Crystal	Space group	Case	Theory	Remark	Result
(11-20)-oriented ordered Sc0.5In0.5N surface	P3m1	t_film = 5.3 Å	DFT (LDA)	-	calculated band-gap energy 0.95 eV
IrCo2Ni	Pmmm	(110) surface, 8.4 Å film	revPBE	not the ground state	mean density of states in a window of roughly ±0.2 eV centred on E_F 1.535 states/eV per atom; spin polarisation near the Fermi level -42.37 %; maximum site-projected spin moment 1.797 μ_B